Task: estimate the r2SCAN result for CN2Nb3 (P63/mcm, #193).
Answer: total magnetic moment per atom 0.00 Bohr magnetons per atom

Q: What does HSE06 give for AgLa5O7S5Ti2 (Pnma, #62)?
A: The calculated direct gap Eg^dir is 2.74 eV.
In the lab, it shows a band gap of 2.2 eV.